First-principles data

Rh3 Ru4 Sc8 [Pm3̄m, No. 221] by r2SCAN => V/N 17.3 Å³ per atom
Ca1 H2 Mn1 O4 [C2/c, No. 15] by PBE => largest site-resolved magnetic moment 2.36 μB, saturation magnetization 0.00 T, min(E_non-FM) − E_FM -58 meV per magnetic atom
Cs5Au2Bi [C2/m] by PBE => mass density 4.00 g/cm³, ΔE vs. competing phases 19 meV/atom, energy of cohesion 1.84 eV per atom
Cr1 F4 Ra1 [I4/mcm, No. 140] by r2SCAN+U => calculated band gap 3.29 eV
Cs1 Fe1 S2 [Immm, No. 71] by PBE => largest site-resolved magnetic moment 2.69 μB, saturation magnetization 0.00 T, min(E_non-FM) − E_FM -390 meV per magnetic atom
C1 K4 O3 Te2 [Pmmn, No. 59] by r2SCAN => calculated band gap 1.35 eV
C1 Cd2 F2 N2 [P2/m, No. 10] by PBEsol => formation energy from the elements -0.86 eV per atom
MnCuP [P4222] by r2SCAN => V/N 14.5 Å³ per atom
Al4 Ge2 Ni1 Y2 [I4/mmm, No. 139] by r2SCAN => V/N 18.3 Å³ per atom
O4 Rb4 Sn1 [P1̄, No. 2] by r2SCANh => formation energy from the elements -1.61 eV per atom
ordered In₀.₅Al₀.₅F₂ [P4/mbm, No. 127] by HSE06 => calculated minimum direct band gap 4.00 eV
Cu3O2(ClO4)2 [R-3m] by r2SCAN+rVV10 (remark: the magnetic order is undecided) => largest site-resolved magnetic moment 0.64 μB, saturation magnetization 0.18 T, min(E_non-FM) − E_FM 0.0 meV per magnetic atom